DFT results

We ran r2SCAN+rVV10 on a single Rh adatom on bare α-quartz SiO2(0001), closed by siloxane bridges (remark: functionals disagree on its spin) and found that its nearest-neighbour distance to O at the saddle point for the most facile hop is 2.27 angstrom, its saddle-point height over the outermost atom of the clean surface, lowest-energy hopping path is 1.86 angstrom, its net Bader charge at the saddle point of the lowest-energy hopping path is 0.06 e and its size of the adatom's Hirshfeld spin moment at the activated state of the easiest hop is 1.05 μ_B.

When a pair made of tungsten substituting for hafnium and silicon substituting for hafnium (WHf–SiHf) in monoclinic HfO2 (total magnetic moment 0 μB for q = +2 and 1 μB for q = +1) is calculated with HSE06 (remark: the host also self-traps holes; such values missed their lab check), the emission linewidth at 0 K for hole capture by the +1 charge state is 0.53 eV.